Computed values

With DFT (r2SCAN), we obtain for tetragonal Ag2 Co1 Sn1 Te4 (space group I4̄2m) (remark: not the ground state) a volume per atom of 31.5 Å3/atom.

With DFT (r2SCAN), we obtain for rhombohedral F6 Re1 Sr1 (space group R3̄) a volume per atom of 20.5 Å3/atom.